Simulation summary

We ran r2SCAN + transition-state theory on H interstitial defect in amorphous InGaZnO4, cooling rate = 270 K/ps (N = 168 atoms, sample 3) (remark: a learned potential made the glass; the activation energy is too high, to judge by measurements) and found that its diffusion activation energy of the defect (charge state +1, 100–400 °C) is 1.53 eV and its log10 of the Arrhenius prefactor of the diffusivity in cm²/s for charge +1 between 100 and 400 °C is -1.4.